W60Si15N25 in amorphous form, melt-quenched by GGA-PBEsol (remark: a learned potential made the glass) → minimum Si–Si nearest-neighbour separation 2.39 angstrom, minimum Si–N interatomic distance 1.79 angstrom, minimum Si–W interatomic distance 2.36 angstrom, minimum N–N nearest-neighbour separation 2.38 angstrom, minimum N–W interatomic distance 1.90 angstrom, minimum W–W nearest-neighbour separation 2.52 angstrom